1. rhombohedral LaAlO3 (space group R-3c), N substituting for O, 8.33% N: RPBE cell spin magnetic moment 1 Bohr magnetons, largest single-site spin moment (m_max) 0.586 Bohr magnetons
2. rhombohedral Sb (space group R-3m), (0001) surface, 7.4 Å film: LDA (VWN) (remark: doubtful) mean density of states in a window of roughly ±0.2 eV centred on E_F 0.087 states/eV per atom
3. RuRh (space group R-3m): PBEsol E_form 0.05 eV atom⁻¹
4. GeSiO4 (space group Cmmm), (100) surface, 12.1 Å film: r2SCAN (remark: doubtful: it includes the strain energy of another functional's geometry) surface energy 1.36 J/m^2